First-principles data

r²SCAN predicts that O-site vacancy in 2:1 Ga:Zn amorphous oxide (cation atomic ratio) (averaged over sites) (remark: a learned potential made the glass; not checked against measurements; the RPA puts such levels lower in energy) has a depth of the ε(+2/0) transition level below the CBM, after any downhill hop at each charge of 0.06 eV.
harmonic transition-state theory on optB88-vdW//rev-vdW-DF2 predicts that the reaction SiH₂Cl₂* → SiHCl₂* + H* on Si-terminated TaSi₂(101̄2) precovered with 7.9 CH₃O per nm² (simulation cell of 1.53 nm² in the surface plane) (remark: the same calculation in rev-vdW-DF2 missed its lab check on clean surfaces' barriers; the surface itself rearranges; the layer rearranges into a lower form than its reference; an adsorbed state may be short-lived; it may split as it lands; the layer has a lower arrangement that the search missed; counts from the reactant's rearranged layer; the top may be too high, as its layer is in a higher form than the reactant's; the search may have missed a lower arrangement of the layer; may include a further rebuilding of the surface; the barrier may be too low, as DFT didn't follow the whole path) has a log10 of the forward rate coefficient in s⁻¹ at 200 °C of 4.0, a log10 of the forward rate coefficient in s⁻¹ at 300 °C of 5.2 and a log10 of the forward rate coefficient in s⁻¹ at 400 °C of 6.1.
r2SCAN ΔSCF predicts that an In atom (neighbours O at 2.08, 2.11, 2.16, 2.25 and 2.26 Å; nearest metal Ga at 3.14 Å) in amorphous In-Ga mixed oxide with a molar In-to-Ga ratio of 1:5 (quenched, defect-free, sample ID 3) (remark: not checked against measurements; a learned potential made the glass) has an In 3d binding energy relative to the average for indium in the defect-free film of 0.21 eV.
r²SCAN predicts that a free-standing [110] nanowire (d = 0.8 nm) of diplatinum silicide (Pt₂Si) in I4/mmm (longitudinal transport at 300 K, one 18-atom Pt₁₂Si₆ unit per period) (remark: not checked against measurements) has a ballistic conductance G with a rigid -0.2 eV shift of the Fermi level of 2.60 G₀, a ballistic conductance G with a rigid -0.1 eV shift of the Fermi level of 1.21 G₀, a ballistic conductance G with a rigid +0.1 eV shift of the Fermi level of 1.94 G₀ and a ballistic conductance G with a rigid +0.2 eV shift of the Fermi level of 2.27 G₀.
r2SCAN+rVV10 gives C-doped 2H-MoTe₂ (P63/mmc) with 2.08% of Te sites substituted (5.4×10²⁰ cm⁻³) (bulk layered, periodic doping with neutral dopants, undoped r2SCAN+rVV10 lattice constants kept, 3m site) (remark: not checked against measurements) an average bond length around C of 2.195 Å, a distance from C to its closest neighboring atom of 2.033 Å, a longest first-neighbour distance around the carbon atom of 2.680 Å, a displacement of the C atom from its ideal lattice site of 1.16 Å and an average first-shell distance around the replaced atom in the undoped lattice of 2.722 Å.
transition-state theory with Eckart tunneling on ωB97M-V//ωB97X-D3(BJ) gives the gas-phase protolysis Ru(CH2CHCH2)2(cod) + CH3OH → Ru(CH2CHCH2)(CH3O)(cod) + CH3CHCH2 (cod: 1,5-cyclooctadiene) (remark: this method missed its lab check on rates) a log₁₀[k∞(100 °C)/(cm³ molec⁻¹ s⁻¹)] of -26.8, a log₁₀[k∞(200 °C)/(cm³ molec⁻¹ s⁻¹)] of -24.2, a log₁₀[k∞(300 °C)/(cm³ molec⁻¹ s⁻¹)] of -22.5 and a log₁₀[k∞(400 °C)/(cm³ molec⁻¹ s⁻¹)] of -21.3.
HSE predicts that the Al–Sn complex (Al_Si–Sn_Si) in low quartz (silicon(IV) oxide) (net spin moment: 2 μB for charge +1, 1 μB for charge 0, metastable defect configuration for charge 0) (remark: from an extrapolated curve; such barriers missed their lab check, and real ones can be far lower) has a classical thermal barrier for hole capture from the 1D configuration-coordinate model, starting charge state 0 of 0.19 eV and a Marcus barrier height for hole trapping at the defect with charge 0 of 0.21 eV.
HSE06-D3(BJ)//r2SCAN+rVV10 predicts that the ligand transfer F* + SiCl2(CH3)2 → Cl* + SiFCl(CH3)2, which hands Cl to the added Zn atom (originally bonded to 5 F) on ZnF₂(110) with a single ZnF₂ unit added (lateral cell area of 1.65 nm²) (remark: not checked against measurements; the product has a lower form) has a reaction energy at infinite separation of both reactants and products of -0.63 eV and a desorption energy (E_des) of the gas-phase product of 1.20 eV.
RPBE//r2SCAN+rVV10 gives the etch step Cl2(g) → Cl (on a further Si) + Cl (on a further Si), with the surface's Si-Si and Si-Si parted, and Si-F formed (the first reaction of Cl2 near the Si-Si back bond of (*Si)SiF3; once the site has reacted with 2 F2) on F-covered Si(111) with one adatom bound to each topmost Si (periodic slab with a lateral area of 1.15 nm²) (remark: not checked against measurements; a ligand bridges two atoms, which the equation doesn't show; an adsorbed atom starts beneath the surface) a reaction energy ΔEr (product relative to isolated reactants) of 0.61 eV.
HSE06 on r2SCAN geometries predicts that an O atom (bonded to 1 In, 1 Ga and 1 Zn; 3.16 Å from the defect) at interstitial H (charge +1; as a hydroxyl; nearest metals Zn at 2.2 Å, Zn at 2.6 Å, Ga at 2.7 Å, Ga at 2.8 Å and In at 2.9 Å) in non-crystalline In–Ga–Zn oxide with [In]:[Ga]:[Zn] = 1:2:1 (remark: such values missed their lab check; a learned potential made the glass) has a ¹⁷O quadrupolar coupling constant C_Q of 4.55 MHz.
GGA-PBEsol gives an isolated Pt adatom on θ-TaN (0001) whose next N sites are all taken by NH (adsorption only, no surface reaction) (remark: the same calculation in r2SCAN+rVV10 missed its lab check; the program warned about an electronic state; an idealized termination) an energy required to remove the adatom from the surface to vacuum as a free atom of 2.27 eV.
r²SCAN predicts that Nb migration by the vacancy mechanism in ScAl in Pm-3m (on Al's site, paired with a vacancy of Al) (remark: not checked against measurements; the whole cell distorts, so it may depend on the cell's size; an upper bound; activation energies built on it missed their lab check) has an activation energy for migration in three dimensions of 2.93 eV and a highest transition-state energy among the impurity hops, referenced to the ground-state impurity–vacancy complex of 2.34 eV.